Computed values

Task: estimate the DFT-r2SCAN result for LiCdGa2 (P2/m).
Answer: volume 18 Å³ per atom